{"formula": "cubic Y2O3", "sg": "Ia-3", "case": "Sb on Y's site, on the Y site with 6 O neighbours at a mean 2.28 Å, net spin 0 μB at charge 0 and 1 μB at charge -1, in a metastable form at charge 0", "xc": "HSE06", "remark": "one charge is never the lowest (negative U); the host also self-traps holes; such energies were too low in their lab check", "vertical luminescence energy for valence-band hole capture, initial defect charge -1 [eV]": 2.70}
{"formula": "beta-gallium sesquioxide", "sg": "C2/m, no. 12", "case": "N substituting for O adjacent to the Ga vacancy (NO–VGa), Ga site: 4-fold O coordination, mean distance 1.84 Å, O site: 3-fold Ga coordination, mean distance 1.87 Å, net moment 2 μB (q = 0) and 1 μB (q = -1)", "xc": "r2SCAN", "remark": "one charge is never the lowest (negative U); the host also self-traps holes; such energies were too low in their lab check", "vertical luminescence energy for valence-band hole capture, initial defect charge -1 [eV]": 0.65}
{"formula": "HfZrO4", "sg": "Pc", "case": "Ge on Hf's site, net spin 0 μB at charge 0 and 1 μB at charge -1", "xc": "DD-r2SCAN", "remark": "one charge is never the lowest (negative U); the host also self-traps holes; such values missed their lab check", "vertical luminescence energy for valence-band hole capture, initial defect charge -1 [eV]": 2.58}
{"formula": "alpha-Al2O3", "sg": "R-3c", "case": "Ge on Al's site, net spin 0 μB at charge +1 and 1 μB at charge 0", "xc": "HISS", "remark": "one charge is never the lowest (negative U); such values missed their lab check", "Eem for electron capture at q = +1 (vertical, if radiative) [eV]": 0.39, "vertical defect-to-conduction-band transition energy, initial charge 0 [eV]": 4.89, "vertical luminescence energy for valence-band hole capture, initial defect charge 0 [eV]": 4.55, "E_opt (vertical), hole photoionization to the valence band from charge +1 [eV]": 9.06}
{"formula": "3C-carborundum", "sg": "F-43m, no. 216", "case": "Pt substituting for Si (PtSi), M_tot = 2 μ_B at q = 0, M_tot = 3 μ_B at q = -1", "xc": "DD-r2SCAN", "remark": "the spin is unsure; such values missed their lab check", "Eem for electron capture at q = 0 (vertical, if radiative) [eV]": 0.45, "vertical defect-to-conduction-band transition energy, initial charge -1 [eV]": 1.03, "vertical luminescence energy for valence-band hole capture, initial defect charge -1 [eV]": 1.57, "E_opt (vertical), hole photoionization to the valence band from charge 0 [eV]": 2.15}
{"formula": "monoclinic hafnium(IV) oxide", "case": "Al substituting for Hf adjacent to the O vacancy (AlHf–VO), O site, CN = 4 (Hf), d_avg = 2.20 Å, M = 1 μB (q = 0), 0 μB (q = -1), metastable at q = 0", "xc": "HISS", "remark": "such values missed their lab check", "Eem for electron capture at q = 0 (vertical, if radiative) [eV]": 0.71, "vertical defect-to-conduction-band transition energy, initial charge -1 [eV]": 2.83}
{"formula": "monoclinic InGaZnO4 (indium gallium zinc oxide)", "sg": "P2/m, no. 10", "case": "Hf substituting for In adjacent to the Ga vacancy (HfIn–VGa), ordered cation arrangement, In site with 6 O at 2.19 Å on average, magnetization 0 μB in charge state +2, 1 μB in charge state +1, metastable geometry in both charge states +2 and +1", "xc": "HSE06", "remark": "the same atoms are lower as another defect; the spin is unsure; may be a broken-symmetry spin state; such energies were too low in their lab check", "Eem for electron capture at q = +2 (vertical, if radiative) [eV]": 1.10, "E_opt (vertical), hole photoionization to the valence band from charge +2 [eV]": 1.92}
{"formula": "anatase titanium(IV) oxide", "sg": "I41/amd, no. 141", "case": "Fe substituting for Ti (FeTi), M_tot = 4 μ_B at q = +2, M_tot = 3 μ_B at q = +1", "xc": "r2SCAN", "remark": "the same atoms are lower as another defect; the spin is unsure; such energies were too low in their lab check", "Eem for electron capture at q = +2 (vertical, if radiative) [eV]": 1.52}
{"formula": "zinc-blende gallium monoarsenide", "case": "N substituting for As adjacent to the As vacancy (NAs–VAs), M_tot = 0 μ_B at q = +3, M_tot = 1 μ_B at q = +2", "xc": "HISS", "remark": "one charge is never the lowest (negative U); such values missed their lab check", "Eem for electron capture at q = +3 (vertical, if radiative) [eV]": 0.93, "vertical defect-to-conduction-band transition energy, initial charge +2 [eV]": 1.70, "E_opt (vertical), hole photoionization to the valence band from charge +3 [eV]": 0.79}
{"formula": "A-lanthanum sesquioxide", "case": "Fe substituting for La (FeLa), M_tot = 7 μ_B at q = +2, M_tot = 6 μ_B at q = +1", "xc": "HSE06", "remark": "such energies were too low in their lab check", "Eem for electron capture at q = +2 (vertical, if radiative) [eV]": 3.36}
{"formula": "diamond cubic elemental silicon", "sg": "Fd-3m, no. 227", "case": "substitutional Zn adjacent to a Si interstitial (Zn(Si)–Si(i)), M_tot = 1 μ_B at q = +1, M_tot = 0 μ_B at q = 0", "xc": "r2SCAN", "remark": "it has rearranged away from the named sites; such energies were too low in their lab check", "Eem for electron capture at q = +1 (vertical, if radiative) [eV]": 0.37, "vertical defect-to-conduction-band transition energy, initial charge 0 [eV]": 0.39, "vertical luminescence energy for valence-band hole capture, initial defect charge 0 [eV]": 0.38, "E_opt (vertical), hole photoionization to the valence band from charge +1 [eV]": 0.40}
{"formula": "c-diindium trioxide", "case": "Ga substituting for In adjacent to the In vacancy (GaIn–VIn), 6-fold O-coordinated In site (mean distance 2.18 Å) and 6-fold O-coordinated In site (mean distance 2.19 Å), total magnetic moment 1 μB for q = -2 and 0 μB for q = -3, metastable configuration for q = -2", "xc": "DD-r2SCAN", "remark": "one charge is never the lowest (negative U); the host also self-traps holes; such values missed their lab check", "vertical luminescence energy for valence-band hole capture, initial defect charge -3 [eV]": 1.17}
{"formula": "CaF2", "sg": "Fm-3m", "case": "interstitial F, net spin 1 μB at charge 0 and 0 μB at charge -1", "xc": "HISS", "remark": "such values missed their lab check", "Eem for electron capture at q = 0 (vertical, if radiative) [eV]": 5.17, "vertical defect-to-conduction-band transition energy, initial charge -1 [eV]": 10.24, "vertical luminescence energy for valence-band hole capture, initial defect charge -1 [eV]": 0.36, "E_opt (vertical), hole photoionization to the valence band from charge 0 [eV]": 5.42}
{"formula": "wurtzite gallium mononitride", "case": "Ca substituting for Ga adjacent to Cd substituting for Ga (CaGa–CdGa), M_tot = 1 μ_B at q = +1, M_tot = 0 μ_B at q = 0", "xc": "HISS", "remark": "the spin is unsure; may be a broken-symmetry spin state; such values missed their lab check", "Eem for electron capture at q = +1 (vertical, if radiative) [eV]": 3.17, "E_opt (vertical), hole photoionization to the valence band from charge +1 [eV]": 0.89}
{"formula": "β-Si3N4", "sg": "P63/m", "case": "interstitial Ta, net spin 2 μB at charge +1 and 1 μB at charge 0", "xc": "r2SCAN", "remark": "such energies were too low in their lab check", "Eem for electron capture at q = +1 (vertical, if radiative) [eV]": 1.36, "vertical defect-to-conduction-band transition energy, initial charge 0 [eV]": 2.62, "vertical luminescence energy for valence-band hole capture, initial defect charge 0 [eV]": 2.37, "E_opt (vertical), hole photoionization to the valence band from charge +1 [eV]": 3.62}
{"formula": "diamond (carbon)", "case": "substitutional Au (AuC), M_tot = 1 μ_B at q = +2, M_tot = 2 μ_B at q = +1", "xc": "DD-r2SCAN", "remark": "the spin is unsure; such values missed their lab check", "Eem for electron capture at q = +2 (vertical, if radiative) [eV]": 4.69, "vertical defect-to-conduction-band transition energy, initial charge +1 [eV]": 5.09, "vertical luminescence energy for valence-band hole capture, initial defect charge +1 [eV]": 0.49, "E_opt (vertical), hole photoionization to the valence band from charge +2 [eV]": 0.89}
{"formula": "wurtzite aluminium nitride", "case": "Sc substituting for Al adjacent to a H interstitial defect (Sc(Al)–H(i)), M_tot = 1 μ_B at q = 0, M_tot = 0 μ_B at q = -1", "xc": "HISS", "remark": "one charge is never the lowest (negative U); such values missed their lab check", "Eem for electron capture at q = 0 (vertical, if radiative) [eV]": 2.70, "vertical defect-to-conduction-band transition energy, initial charge -1 [eV]": 5.39, "vertical luminescence energy for valence-band hole capture, initial defect charge -1 [eV]": 1.22, "E_opt (vertical), hole photoionization to the valence band from charge 0 [eV]": 3.92}
{"formula": "diamond-cubic germanium", "sg": "Fd-3m, no. 227", "case": "B-vacancy complex (BGe–VGe), M_tot = 1 μ_B at q = -2, M_tot = 0 μ_B at q = -3", "xc": "HSE06", "remark": "the pair isn't bound at some charges; less sure for a partly filled level; depends on the cell's size; such energies were too low in their lab check", "Eem for electron capture at q = -2 (vertical, if radiative) [eV]": 0.13, "vertical defect-to-conduction-band transition energy, initial charge -3 [eV]": 0.24, "vertical luminescence energy for valence-band hole capture, initial defect charge -3 [eV]": 0.55, "E_opt (vertical), hole photoionization to the valence band from charge -2 [eV]": 0.67}
{"formula": "alpha-quartz silicon(IV) oxide", "sg": "P3221, no. 154", "case": "C substituting for O adjacent to the O vacancy (CO–VO), M_tot = 2 μ_B at q = 0, M_tot = 1 μ_B at q = -1", "xc": "HSE06", "remark": "the spin is unsure; such energies were too low in their lab check", "Eem for electron capture at q = 0 (vertical, if radiative) [eV]": 2.27, "vertical defect-to-conduction-band transition energy, initial charge -1 [eV]": 4.63, "vertical luminescence energy for valence-band hole capture, initial defect charge -1 [eV]": 3.19, "E_opt (vertical), hole photoionization to the valence band from charge 0 [eV]": 5.55}
{"formula": "monoclinic zirconium(IV) oxide", "case": "Be substituting for Zr (BeZr), M_tot = 1 μ_B at q = -1, M_tot = 0 μ_B at q = -2", "xc": "HISS", "remark": "it has rearranged away from the named sites; one charge is never the lowest (negative U); such values missed their lab check", "Eem for electron capture at q = -1 (vertical, if radiative) [eV]": 3.10, "vertical defect-to-conduction-band transition energy, initial charge -2 [eV]": 6.04}